Calculated properties

bare Ru(0001) surface, reaction SiMe2(NMe2)2 → SiMe2(NMe2)* + NMe2* (SiMe2(NMe2)2 = bis(dimethylamino)dimethylsilane), 1.01 nm² periodic slab model | r2SCAN+rVV10 | Bader charge of the reacting Ru atom at the transition state: -0.14 e | Bader charge of the reacting Si atom at the transition state: 2.49 e | Bader charge of the reacting N atom at the transition state: -1.22 e